First-principles data

Calculations on CrIn12 (Im-3) with DFT (r2SCAN) (remark: not the ground state) yield a DOS near E_F (about ±0.4 eV) of 0.444 states/eV per atom, a spin polarization near E_F of -4.00 %, a shear modulus (VRH average) of 9.94 GPa, a Young's modulus E in the Hill approximation of 27.72 GPa, an elastic stiffness c11 of 57.76 GPa and an elastic stiffness c12 of 36.67 GPa.